Computed values

| Formula | Symmetry | Case | Method | Remark | Heat of formation [eV per atom] |
|---|---|---|---|---|---|
| ZrSn₂HfO₈ | I4̄ | - | rSCAN | doubtful: it includes the strain energy of another functional's geometry | -2.76 |
| Zr₃Pt | P6₃/mmc | - | GGA-PBE | - | -0.42 |
| MnNbF7 | P21/m | - | PBE+U | - | -3.22 |
| Y₃LuO₆ | R3 | - | GGA-PBEsol | doubtful: it includes the strain energy of another functional's geometry | -3.63 |
| BiSb₃Te₆ | - | free-standing 2D crystal | optB88-vdW | - | -0.08 |
| Al₄As₃Sb | Pmm2 | - | GGA-PBEsol | - | -0.33 |
| TaNbN₂ | P6̄ | - | PET-MAD-S 1.6 (machine-learned potential) | - | -1.31 |
| ZnLiAl | P4mm | - | r²SCAN | doubtful: it includes the strain energy of another functional's geometry | 0.01 |